First-principles data

crystal & system & functional & remark & result \\
\hline
2×1 reconstruction of the Si₀.₅Ge₀.₅ (100) surface terminated with one hydrogen per dimerized atom & reaction Si-H* + PCl3 → Si-Cl* + PHCl2, cell footprint 1.22 nm² & rev-vdW-DF2//r2SCAN+rVV10 & not checked against measurements; one random arrangement of the alloy & ΔE_rxn (separated reactants → adsorbed products) -0.82 eV; overall reaction energy, separated reactants to separated products -0.54 eV; E_des of the gaseous product 0.28 eV \\
H-transfer step from adsorbed RuH(PF₃) to the Ru(0001) surface, RuH(PF₃)* → Ru(PF₃)* + H* & - & optB88-vdW//rev-vdW-DF2 & this method puts whole depositions too far uphill; a bond is so stretched that an adsorbate may be little more than its pieces; a ligand is bound by another atom than usual & surface reaction energy ΔE, each adsorbate in its own cell -0.16 eV \\
the reaction CH2CHCCH2* + O* → CH2CHCCH* + OH* on Rh(211) & - & optB88-vdW//rev-vdW-DF2 & not checked against measurements & surface reaction energy ΔE, each adsorbate in its own cell -0.54 eV \\
amorphous HfO2 with 6.7 OH per nm² & reaction O-H* + HfCp(NMe2)3 → O-Hf(C5H5)(NMe2)2* + HNMe2 (HfCp(NMe2)3 = (cyclopentadienyl)tris(dimethylamido)hafnium) at a full inhibitor layer of methanethiol (bound by MeSH + OH* → CH3S* + H2O; 3.3 per nm²), 1.19 nm² cell & HSE06-D3(BJ)//r2SCAN+rVV10 & not checked against measurements; a spectator ligand has slipped on or left its metal; one patch of a glass that a learned potential made & ΔE_rxn (separated reactants → adsorbed products) -0.64 eV \\
AlI₄(ads) → AlI₃(ads) + I(ads) on Al₃Sc(111) with mixed Al/Sc termination & - & rev-vdW-DF2 & this method puts whole depositions too far uphill & surface reaction energy ΔE, each adsorbate in its own cell -1.05 eV \\
decomposition of the HBr adsorbate to Br and H adatoms on molybdenum (321) & - & optB88-vdW//rev-vdW-DF2 & not checked against measurements & surface reaction energy ΔE, each adsorbate in its own cell -2.77 eV \\
the reaction cyclo[C(CH2)CCHCHCH]* → cyclo[C(CH2)CCCHCH]* + H* on Sc/Si-terminated ScSi(010) (axes c < a < b) & - & RPBE//rev-vdW-DF2 & not checked against measurements & surface reaction energy ΔE, each adsorbate in its own cell 0.39 eV \\
AlFI₂(ads) → AlFI(ads) + I(ads) on RhAl(110) with mixed Al/Rh termination & - & RPBE//rev-vdW-DF2 & this method puts whole depositions too far uphill; a bond is so stretched that an adsorbate may be little more than its pieces; a pose with a barely broken bond is lower & surface reaction energy ΔE, each adsorbate in its own cell -0.17 eV \\
the reaction SiIN(C(CH3)(NCH3))(CH3)* → SiN(C(CH3)(NCH3))(CH3)* + I* on Ru/Si-terminated CsCl-type RuSi(110) & - & optB88-vdW//rev-vdW-DF2 & not checked against measurements & surface reaction energy ΔE, each adsorbate in its own cell 0.22 eV \\
the reaction TiF3* → TiF2* + F* on Si-terminated C49-TiSi2(021) (axes a < c < b) & - & r2SCAN+rVV10//rev-vdW-DF2 & this method puts whole depositions too far uphill; the surface itself rearranges & surface reaction energy ΔE, each adsorbate in its own cell 0.26 eV \\
amorphous Al2O3 with 7.2 OH per nm² & reaction SiMe2Cl2 → SiMe2Cl* + Cl* (SiMe2Cl2 = dichlorodimethylsilane), 1.11 nm² cell & HSE06-D3(BJ)//r2SCAN+rVV10 & not checked against measurements; a product has no bond to the surface, and might desorb; one patch of a glass that a learned potential made; the slab has a lower form & ΔE_rxn (separated reactants → adsorbed products, surface annealed) -1.48 eV \\
reaction Al(CH3)2(Cp)* → Al(CH3)(Cp)* + CH3* on Al-terminated RuAl(100) & - & rev-vdW-DF2 & this method puts whole depositions too far uphill & surface reaction energy ΔE, each adsorbate in its own cell 0.14 eV \\
*Ta(CH₃)Cl₄ → *TaCl₄ + *CH₃ on the Al-terminated (110) facet of Al₃Ta & - & r2SCAN+rVV10//rev-vdW-DF2 & this method puts whole depositions too far uphill; the program warned about an electronic state & surface reaction energy ΔE, each adsorbate in its own cell -0.71 eV \\
the reaction CH3CH(C)NCHCNC* → CH3CH(C)NCHC* + CN* on Ni(111) & - & optB88-vdW//rev-vdW-DF2 & not checked against measurements & surface reaction energy ΔE, each adsorbate in its own cell -0.30 eV \\
RhCl(PF₃)₂_ads + H_ads → Rh(PF₃)₂_ads + HCl_ads over MnP-type RhSi(011) with Si termination (cell axes b < a < c) & - & r2SCAN+rVV10//rev-vdW-DF2 & this method puts whole depositions too far uphill & surface reaction energy ΔE, each adsorbate in its own cell 0.88 eV \\
reaction Ta(N(CH3)2)5(NH)* → Ta(N(CH3)2)5* + NH* on N-terminated ε-TaN(10-11) & - & r2SCAN+rVV10//rev-vdW-DF2 & this method puts whole depositions too far uphill & surface reaction energy ΔE, each adsorbate in its own cell -0.64 eV \\